Computed values

Formula & Symmetry & System & Theory & Remark & Result \\
\hline
GaSb & F-43m & Ga vacancy at the Ga core of the 90° Shockley partial, Burgers vector 1/6⟨112⟩, line along ⟨110⟩, glide plane (111), core structure: glide set, with the double-period reconstruction, one defect per 17.3 Å of line & HSE06 on r²SCAN geometries & the same calculation in r2SCAN missed its lab check in Si; an electronic state is unsure & E$_{b}$ to the dislocation (q = 0, E$_{b}$ > 0 attractive) 1.49 eV \\
OZn & P6$_{3}$mc & nitrogen on the oxygen sublattice at a threading mixed dislocation with b = 1/3⟨11-23⟩, 1/3⟨11-23⟩(1$\bar{1}$00) slip system, dislocation line along [0001], lowest-energy core configuration found, 1 defect per 10.4 Å of dislocation length & HSE06 on r²SCAN geometries & the same calculation in r2SCAN missed its lab check in Si; the core shifts or is rebuilt, so it depends on the defects' spacing; may not be converged with the cell's size & defect–dislocation interaction energy at E$_{F}$ = E$_{g}$/2 above the VBM, attraction counted as positive, charge +2 at the core and 0 in bulk 0.97 eV; E$_{b}$ to the dislocation (q = 0, E$_{b}$ > 0 attractive) 0.73 eV; E$_{b}$ to the dislocation (q = -1, E$_{b}$ > 0 attractive) 0.34 eV \\
AsGa & F$\bar{4}$3m & As-core undissociated 60° dislocation with Au on the Ga site,, Burgers vector 1/2⟨110⟩, line along ⟨110⟩, glide plane (111), core structure: glide set, with a 5/7 ring and a single period, one defect per 16.0 Å of line & HSE06 on r²SCAN geometries & the same calculation in r2SCAN missed its lab check in Si & E$_{b}$ to the dislocation (E$_{b}$ > 0 attractive), E$_{F}$ − E$_{VBM}$ = 0.17 eV 2.07 eV; E$_{b}$ to the dislocation (E$_{b}$ > 0 attractive), E$_{F}$ − E$_{VBM}$ = 1.08 eV 0.78 eV \\
SiC & F-43m & interstitial O at the C core of the 90° Shockley partial, Burgers vector 1/6⟨112⟩, line along ⟨110⟩, glide plane (111), core structure: glide set, with the double-period reconstruction, one defect per 12.3 Å of line & HSE06 on r²SCAN geometries & the same calculation in r2SCAN missed its lab check in Si; the core shifts or is rebuilt, so it depends on the defects' spacing & E$_{b}$ to the dislocation (E$_{b}$ > 0 attractive), E$_{F}$ − E$_{VBM}$ = 0.55 eV 5.75 eV; E$_{b}$ to the dislocation (E$_{b}$ > 0 attractive), E$_{F}$ − E$_{VBM}$ = 2.23 eV 3.08 eV \\
AlN & P6$_{3}$mc & sodium on the aluminum sublattice at a threading mixed dislocation with b = 1/3⟨11-23⟩, 1/3⟨11-23⟩(1$\bar{1}$00) slip system, dislocation line along [0001], lowest-energy core configuration found, 1 defect per 10.0 Å of dislocation length & HSE06 on r²SCAN geometries & the same calculation in r2SCAN missed its lab check in Si; may not be converged with the cell's size & E$_{b}$ to the dislocation (E$_{b}$ > 0 attractive), E$_{F}$ − E$_{VBM}$ = 1.35 eV 4.76 eV; E$_{b}$ to the dislocation (E$_{b}$ > 0 attractive), E$_{F}$ − E$_{VBM}$ = 4.15 eV 2.85 eV \\
InP & F$\bar{4}$3m & nickel interstitial at the P-core 30-degree Shockley partial, Burgers vector 1/6⟨112⟩, line along ⟨110⟩, glide plane (111), core structure: glide set, with its core atoms paired along the line, one defect per 16.7 Å of line & HSE06 on r²SCAN geometries & the same calculation in r2SCAN missed its lab check in Si; a lower bound; includes the potential of a charged line, which depends on the cell & defect–dislocation interaction energy at E$_{F}$ = E$_{g}$/2 above the VBM, attraction counted as positive, charge -1 at the core and +1 in bulk 0.45 eV \\
Si & Fd$\bar{3}$m & O_Si at the 90° Shockley partial, Burgers vector 1/6⟨112⟩, line along ⟨110⟩, glide plane (111), core structure: glide set, with the single-period reconstruction, one defect per 15.4 Å of line & HSE06 on r²SCAN geometries & the same calculation in r2SCAN missed its lab check & E$_{b}$ to the dislocation (E$_{b}$ > 0 attractive), E$_{F}$ − E$_{VBM}$ = 0.1 eV 2.66 eV; E$_{b}$ to the dislocation (E$_{b}$ > 0 attractive), E$_{F}$ − E$_{VBM}$ = 0.98 eV 2.49 eV \\
C & Fd$\bar{3}$m & interstitial hydrogen atom at a 30° Shockley partial dislocation, Burgers vector 1/6⟨112⟩, line along ⟨110⟩, glide plane (111), core structure: glide set, with its core atoms paired along the line, one defect per 10.1 Å of line & dielectric-dependent r²SCAN hybrid on r²SCAN geometries & the same calculation in r2SCAN missed its lab check in Si; the core shifts or is rebuilt, so it depends on the defects' spacing & E$_{b}$ to the dislocation (q = 0, E$_{b}$ > 0 attractive) 3.20 eV \\
Pt & Fm-3m & Mo on Pt's site at the 1/2⟨110⟩ 60° dislocation, Burgers vector 1/2⟨110⟩, line along ⟨110⟩, glide plane (111), one defect per 8.3 Å of line & RPBE on PBEsol geometries & the same calculation in r2SCAN missed its lab check in other metals; only the best place tried, as it's hardly bound or is repelled & defect–dislocation binding energy, positive for attraction -0.04 eV \\
GaN & P63mc & F on N's site at the threading edge (a-type) dislocation, Burgers vector 1/3⟨11-20⟩, line along [0001], glide plane (1-100), core structure: 8 ring, one defect per 10.4 Å of line & HSE06 on r²SCAN geometries & the same calculation in r2SCAN missed its lab check in Si; the clean core has a lower form, which was corrected for; the core shifts or is rebuilt, so it depends on the defects' spacing & E$_{b}$ to the dislocation (E$_{b}$ > 0 attractive), E$_{F}$ − E$_{VBM}$ = 0.65 eV 1.94 eV; E$_{b}$ to the dislocation (E$_{b}$ > 0 attractive), E$_{F}$ − E$_{VBM}$ = 2.84 eV 5.75 eV \\
AlSb & F$\bar{4}$3m & O_Sb substitutional defect at a 30° Shockley partial with Al core, Burgers vector 1/6⟨112⟩, line along ⟨110⟩, glide plane (111), core structure: glide set, with its core atoms paired along the line, one defect per 17.5 Å of line & DFT-r2SCAN & this method missed its lab check in Si; includes the potential of a charged line, which depends on the cell & defect–dislocation interaction energy at E$_{F}$ = E$_{g}$/2 above the VBM, attraction counted as positive, charge +1 at the core and -1 in bulk 0.83 eV; E$_{b}$ to the dislocation (q = +1, E$_{b}$ > 0 attractive) 1.28 eV; E$_{b}$ to the dislocation (q = -1, E$_{b}$ > 0 attractive) 0.92 eV \\
Ge & Fd$\bar{3}$m & Se substituting for Ge at an undissociated screw dislocation, Burgers vector 1/2⟨110⟩, line along ⟨110⟩, core structure: glide set, reconstructed with a double period, one defect per 16.1 Å of line & HSE06 on r²SCAN geometries & the same calculation in r2SCAN missed its lab check in Si; the clean core has a lower form, which was corrected for; an electronic state is unsure & E$_{bind}$ to the dislocation, positive when bound, E$_{F}$ at 48% of E$_{g}$ from the valence band maximum, q$_{core}$ = 0 and q$_{bulk}$ = +1 1.37 eV; E$_{b}$ to the dislocation (q = 0, E$_{b}$ > 0 attractive) 1.63 eV \\